We ran HSE06-D3//r²SCAN+rVV10 on O2/GaN(0001), H on 3/4 of the outermost Ga atoms (adsorbed without dissociation, 0.95/nm²) (remark: not checked against measurements; the slab has an unscreened polarization field; at best metastable, as a reacted form is lower in r2SCAN+rVV10) and found that its adsorption energy (negative if bound) is -0.23 eV. When an O atom (neighbours Zn at 1.98 Å (which has 5 O), Zn at 1.99 Å (5 O), In at 2.09 Å (6 O), In at 2.40 Å (5 O); 2.6 Å from the defect) at an O vacancy holding one H (charge -1; as H on metal; the missing O was bonded to 1 In and 2 Ga; nearest metals Ga at 1.7 Å, Ga at 1.8 Å, In at 2.4 Å, Zn at 2.8 Å and Zn at 3.2 Å) in amorphous InGaZnO4 is calculated with r²SCAN ΔSCF (remark: not checked against measurements; a learned potential made the glass; metals trap two of the electrons, and in HSE06 such forms are almost never as stable as charge +1; without the cell's charged background, about 0.2 eV higher per unit of positive charge), the O 1s core-level binding energy shift relative to the O average in the defect-free film is -0.55 eV. When the reaction SiH3CH3(g) → SiH2CH3* + H* (dissociative adsorption) at two neighbouring top atoms (bare Si and bare Si) on otherwise H-passivated 4H-SiC(0001) (A = 0.98 nm² per surface cell) is calculated with r²SCAN+rVV10, the length of the newly formed Si-Si bond in the product is 2.41 Å and the formed H-Si bond length in the final state (FS) is 1.49 Å. We ran LAK on r²SCAN geometries on a Ga atom (bonded to 4 O; 3.14 Å from the defect) at an O vacancy holding one H (charge -1; as H on metal; the missing O was bonded to 1 In and 3 Ga; nearest metals Ga at 1.8 Å, Ga at 2.0 Å, In at 2.5 Å, Ga at 2.5 Å and Ga at 3.1 Å) in amorphous InGaZnO_x (In/Ga/Zn molar ratio 1/4/1) (remark: such values missed their lab check; a learned potential made the glass; metals trap two of the electrons, and in HSE06 such forms are almost never as stable as charge +1) and found that its ⁷¹Ga quadrupole coupling C_Q (eQV_zz/h) is 22.6 MHz. When an N atom (bonded to 4 Ga at 1.86 to 1.99 Å; 3.1 Å from the defect's centre; 1.4 Å into the GaN from the interface at the Ga face (0001) of GaN) at an N vacancy (charge +3; 3.9 Å into the GaN from the interface at the Ga face (0001) of GaN) in a stack of GaN/SiO2 heterostructure formed on the polar surfaces of GaN is calculated with PBEsol ΔSCF on HSE06 geometries (remark: atoms' shifts narrowly missed their lab check; one small model of the interface; an unsure alignment), the N 1s core-level shift relative to the same atom in the defect-free structure is 1.32 eV, the initial-state component of the N 1s CLS vs. the same atom in the defect-free cell is 1.54 eV and the final-state contribution to the N 1s core-level shift relative to the same atom without the defect is -0.22 eV. When V_Si near the nitrided SiO2/4H-SiC interface on the polar faces (3.2 Å from interface 1 into the 4H-SiC, Si-face (0001) 4H-SiC in contact with nitrided SiO2) is calculated with HSE06 (remark: one site in one model; shallow levels aren't counted; the defect moves or rebonds away from this site; its rebonding leaves an atom further out short of a bond; a broken-symmetry spin state), the favored charge state with the Fermi energy at the 4H-SiC VBM is 2 e and the stable charge q for a Fermi energy at the 4H-SiC conduction-band edge is -3 e. We ran r²SCAN ΔSCF on HSE06 geometries on an Al atom (bonded to 2 O at 1.78 to 1.84 Å, 1 C at 2.00 Å and 1 Al at 2.49 Å; 2.0 Å from the defect's centre; 1.1 Å into the amorphous Al2O3 from the interface at the C face (000-1) of 4H-SiC) at an O vacancy (charge -2; 1.8 Å into the amorphous Al2O3 from the interface at the C face (000-1) of 4H-SiC) in a stack of Al2O3/4H-SiC(0001) (remark: atoms' shifts narrowly missed their lab check; one small model of the interface; the frozen core made Al's shifts 12% off in test molecules) and found that its Al 2p core-electron binding energy shift (ΔCEBE), zeroed at the interior average of the amorphous Al2O3 film without the defect is -3.06 eV. When a C atom (bonded to 3 H and Al; C-Al 1.93 Å) of intact adsorbed AlMe2Cl on a-HfO2 (6.7 F/nm²) (areal coverage of 0.84 per square nanometer) is calculated with r²SCAN+rVV10 (remark: one small patch, and a learned potential made the glass; the surface is metastable, as it has a lower form), the minimum bond distance r_min(C–H) is 1.09 Å, the longest C-H bond distance is 1.10 Å and the z − z(top heavy atom of the adsorbate-free surface) is -0.3 Å. We ran ωB97M-V//ωB97X-D3(BJ) on the gas-phase dissociation Co(CO)2(NO)(thf)⁻ (in loosely held pieces) → Co(CO)(NO)(thf)⁻ (as loosely held pieces) + CO (thf: tetrahydrofuran) (remark: not checked against measurements; spin-contaminated) and found that its fragmentation energy at 0 K is 1.28 eV. We ran PBEsol on r²SCAN geometries on a Zr substitutional on W in W2C in P-31m (remark: not checked against measurements) and found that its solution energy of Zr relative to bulk Zr and bulk W is -1.22 eV. We ran HSE06 on interstitial H near the interface of amorphous SiO2 on β-Ga2O3(-201) (5.2 Å into the β-Ga2O3 from interface 1, bonded to 1 O at charge +1, bonded to 1 Ga at charge -1) (remark: one site in one model; one charge is only metastable; the H stays a proton, with its electrons on the stack's own atoms; its depth differs with its charge; this method missed its lab check) and found that its (+1/0) trap energy level above the β-Ga2O3 valence band (ET − EV) is 4.96 eV, its transition level below conduction band of β-Ga2O3 (+1/0) is -0.76 eV, its defect level (+1/0) above EV of a-SiO2 is 5.78 eV and its thermodynamic transition level (+1/0), energy below the conduction band minimum of amorphous SiO2 is 1.69 eV. We ran HSE06 on r²SCAN geometries on an O atom (bonded to 1 In and 3 Zn; 3.82 Å from the defect) at interstitial H (charge +1; as a hydroxyl; nearest metals Zn at 2.2 Å, Zn at 2.4 Å, Zn at 2.4 Å, Zn at 2.5 Å and Zn at 3.2 Å) in amorphous InGaZnO_x (In/Ga/Zn molar ratio 2/1/3) (remark: such values missed their lab check; a learned potential made the glass; includes a lasting rearrangement of the glass) and found that its ¹⁷O quadrupole coupling constant (C_Q) is 2.01 MHz. We ran PBE0-D3(BJ)/SMD//B3LYP-D4 on the aqueous oxidation of the Si-H bond of Si(OSiH3)2(SiH3)-H (a cluster model of silicon's native oxide) by H2SO5 (3 further explicit waters, etchant at 1 mol/L, its parts already together, multistep oxidation) (remark: this method missed its lab check; a structure keeps a stray imaginary mode) and found that its relative Gibbs energy of the intermediate adduct (25 °C, separated reactants taken as zero) is 62.5 kJ mol⁻¹. We ran RPBE//rev-vdW-DF2 on RhCl(CO)2* → RhCl(CO)* + CO* on CH3-precovered Rh(211) (7.5 CH3/nm²) (in-plane cell area 1.07 nm²) (remark: the layer rearranges into a higher form than its reference, and a lower one may exist) and found that its transition-state level on the energy profile, with the gas-phase reactant as zero is 1.47 eV and its transition-state energy relative to that on the clean surface, both referenced to the gas phase is 4.09 eV. We ran PBEsol on HSE06 geometries on a pair made of a Ga substitutional on Al and a La substitutional on Al in alpha-Al2O3 (charge -1, spin 1/2, about C1 symmetry, nucleus: O with 3 Al at 1.81 to 1.92 Å and 1 Ga at 1.98 Å, 1.98 Å from the atom with the most spin) (remark: this charge is never the stable one) and found that its ¹⁷O isotropic hyperfine coupling constant is -150 MHz, its anisotropic ¹⁷O hyperfine coupling constant b (A∥ = a + 2b) is -15.8 MHz, its e²qQ/h for ¹⁷O is 1.79 MHz and its ∫(ρ↑ − ρ↓) dV over the atom's Voronoi cell is 0.108 electrons. When MgCl2 on ZrS2, parallel, AbC CaB stacking (stacking order: bottom → top, anions: uppercase, in-plane lattices: strained to match) is calculated with HSE06-D3(BJ) on r²SCAN+rVV10 geometries (remark: not checked against measurements; sensitive to the layer spacing, which this method didn't relax), the E − E(AbC AbC) is 78.56 meV per unit cell. When a pair made of a Ca substitutional on Ga and a Hf substitutional on Ga in beta-Ga2O3 in C2/m (charge +1, spin 1/2, on the Ga site with 6 O at a mean 2.00 Å and the Ga site with 6 O at a mean 2.00 Å, about C1 symmetry, nucleus: O with 3 Ga at 1.84 to 1.97 Å, 2.77 Å from the atom with the most spin) is calculated with DD-PBE0 on HSE06 geometries, the ¹⁷O isotropic hyperfine coupling constant is -14.2 MHz, the anisotropic ¹⁷O hyperfine coupling constant b (A∥ = a + 2b) is -10.9 MHz, the e²qQ/h for ¹⁷O is 4.25 MHz and the ∫(ρ↑ − ρ↓) dV over the atom's Voronoi cell is 0.060 electrons. When the product complex of the gas-phase ligand exchange MoO2(acac)2 + SiH2Cl2 → MoO2(acac)Cl + SiH2ClOC(CH3)(CHC(CH3)(O)) (singlet; acac: acetylacetonate) is calculated with ωB97X-D3(BJ), the d(Si–O) for the bond formed by the reaction is 1.72 Å and the Mayer bond order of the Si–O bond formed in the reaction is 1.41. When gaseous SnMeBr3 (name: tribromo(methyl)tin) is calculated with G0W0@ωB97X-D3(BJ)//ωB97X-D3(BJ), the negative of the energy of occupied level 1 relative to vacuum, counted from the highest, degenerate levels grouped is 10.8 eV. We ran rev-vdW-DF2 on IrCl3 adsorbed on Ir(111) precovered with 7.8 CH3 per nm² (1.03 nm² cell) (remark: this method missed its lab check on clean surfaces) and found that its adsorption energy E_ads (negative = bound) is -2.35 eV. When amorphous gallium zinc oxide with an atomic Ga:Zn ratio of 5:1 (quenched structure 4, no defects) is calculated with LAK ΔSCF on r²SCAN geometries (remark: such values missed their lab check; a learned potential made the glass), the shift in the mean binding-energy separation (O 1s minus Ga 2p) with respect to crystalline β-Ga2O3 is -0.07 eV and the Δ[EB(O 1s) − EB(Zn 2p)] (mean binding energies, relative to crystalline ZnO) is -0.18 eV. When 2H-WS2 (space group P63/mmc) with Ru replacing 4.17% of the W atoms (7.7×10²⁰ cm⁻³) (bulk van der Waals crystal, ordered neutral dopants, lattice fixed at undoped-host r2SCAN+rVV10 values, mm2 (C2v) site, without spin-orbit coupling) is calculated with LAK on r²SCAN+rVV10 geometries (remark: not checked against measurements; another form is close in energy, and other methods may prefer it; the valence band edge is ill-defined), the calculated first moment of the second-lowest in-gap impurity band, measured from the VBM is 1.06 eV, the calculated second-lowest in-gap impurity band bottom above the VBM is 0.80 eV, the calculated upper edge of the second-lowest in-gap impurity band relative to the VBM is 1.23 eV, the filling fraction of the second-lowest in-gap impurity band is 0.0 %, the Ru character of the second-lowest impurity band in the band gap is 31 % and the percentage of the second-lowest in-gap impurity band on the neighbors of Ru is 22 %. When a Pb substitutional on Zn in ZnTe in F-43m is calculated with HSE06 (remark: a charge may not be stable; a further charge may be stable), the highest stable charge state is 2 e. When the vapor-phase conversion of WO2Cl2 and Ga(CH3)3 into WO2(CH3)Cl and Ga(CH3)2Cl by exchange of ligands is calculated with r²SCAN-D4//ωB97X-D3(BJ) (remark: not checked against measurements; DFT didn't confirm the whole path; part of the path wasn't followed, so the barrier may be higher), the singlet TS enthalpy at 298 K with respect to the isolated reactants is -7.3 kJ mol⁻¹. When an O atom (bonded to 3 In; 2.70 Å from the defect) at interstitial H (charge -1; as a hydroxyl; nearest metals In at 2.6 Å, In at 2.8 Å, In at 2.8 Å, In at 2.8 Å and Ga at 2.8 Å) in amorphous In-Ga oxide (In:Ga = 2:1) is calculated with r2SCAN (remark: not checked against measurements; a learned potential made the glass; metals trap two of the electrons, and in HSE06 such forms are almost never as stable as charge +1; includes a lasting rearrangement of the glass; without the cell's charged background, about 0.2 eV higher per unit of positive charge; with the core hole its sign may differ), the initial-state contribution to the O 1s binding energy shift from the average over O atoms in the defect-free film is -0.61 eV and the change in the atom's initial-state O 1s binding energy on introducing the defect is -0.23 eV. When the attack of NH3(aq) that breaks the Si–N bond of Si(OH)3-NH2 (a cluster representing silicon nitride) (3 added explicit waters, c(etchant) = 1 mol/L, along the associative path) is calculated with PBE0-D3(BJ)/SMD//B3LYP-D4 (remark: this method missed its lab check; ωB97M-V's Si-N barriers are far below those from measured etch rates), the free energy of activation ΔG_act (25 °C, max. rise from reactants or any prior minimum) is 50.4 kJ mol⁻¹ and the log10 of the reaction rate per bond in 1/s from the Eyring equation at 25 °C with 1 M etchant is 4.0. We ran RPBE on r²SCAN geometries on the recoil ejection of AlF from the surface of aluminum (111) (clean starting surface, added fluorine coverage 21.8 nm⁻²) (outward kick normal to the surface on all of AlF including shared ligands, 3 Al-Al, 5 Al-F, 1 F-Al bonds to the surface, Al 1.01 Å below the highest atom, A = 0.83 nm², T = 0 K) (remark: the same calculation in r2SCAN missed its lab check on differences between elements' cohesive energies) and found that its energy cost of removing a neutral AlF group with both fragment and surface held rigid is 8.59 eV. We ran rev-vdW-DF2 on adsorbed SiH3Cl on Si-terminated NbSi2(10-12) carrying 6.5 pre-adsorbed Br per nm² (in-plane cell area 1.53 nm²) (remark: the surface itself rearranges) and found that its longest silicon-hydrogen bond length in the adsorbate is 1.49 Å and its adsorbate Si–Cl bond length is 2.08 Å. When clean adatom/rest-atom reconstructed Si(111)-(2×2) after uptake of 7.8 HCl/nm² (surface area of 1.53 nm² per cell) is calculated with rev-vdW-DF2//r²SCAN+rVV10 (remark: a rebuilt layer, which a real surface needn't reach; r2SCAN+rVV10 missed its lab check on level shifts), the E_vac(modified) − E_vac(unmodified), each relative to the potential deep in the slab is 0.67 eV. When interstitial Ar in B-Nb2O5 in C2/c (with the pure elements as reservoirs) is calculated with r²SCAN with HSE06 band edges (remark: a lower state may be missing; not checked against measurements), the defect formation energy E^f for a mid-gap Fermi level is 4.77 eV and the most stable charge state with the Fermi level at midgap is 0.00 e. We ran HSE06 on a pair made of a Zn substitutional on Ga and an As vacancy defect in cubic GaAs (charge +1, spin 1/2, about Cs symmetry, nucleus: Zn with 3 As at 2.39 Å, part of the defect, 4.26 Å from the atom with the most spin) (remark: this charge is never the stable one; the isotropic part lacks core polarization) and found that its a_iso(⁶⁷Zn) is 1.08 MHz and its axial component (A∥ − A_iso)/2 of the ⁶⁷Zn hyperfine tensor is 0.94 MHz. When the band of the Si-O stretch of O bonded to Hf and Si (the higher in wavenumber of 2 such; one mode per cell) at the reacting site before the step O-H* + (O)2Hf(C5H5)(NMe2)* → (O)3Hf(C5H5)* + HNMe2 (earlier: HfCp(NMe2)3 binds at O-H and loses NMe2 as HNMe2, then the grafted group loses NMe2 as HNMe2 to another O-H) on a-SiO2 with 4.1 surface OH sites per nm² (in-plane cell area of 1.5 nm²) is calculated with PBEsol (remark: such values missed their lab check in r2SCAN+rVV10; one small patch, and a learned potential made the glass), the harmonic normal-mode frequency is 1011 cm-1.